Simulation summary

1. underdense amorphous InGaZnO4 of density 5.24 g/cm³, nearest metal to an H on metal at an O vacancy holding two H (charge +2): r2SCAN ΔSCF (remark: not checked against measurements; a learned potential made the glass; some sites include a lasting rearrangement of the glass) scatter (1σ) of the core-level Ga 2p binding-energy shift (over 6 sites where that is Ga) 0.11 eV